Simulation summary

- free-standing (011) slab of polar orthorhombic (Pca21) Hf0.5Zr0.5O2 with 8 cation layers, P_s along c, interleaved Hf and Zr atomic layers, each surface carrying 3 H2O and the positive one donating 1 H⁺ to the negative one, counts per 37 Å² cell: PBEsol on r2SCAN+rVV10 geometries (remark: not checked against measurements) E_surf (mean of both faces, relative to the crystal and free H2O at 0 K) -0.25 J/m^2, ΔE vs. bulk m-phase (P21/c) and free H2O at 0 K -18.1 meV per cation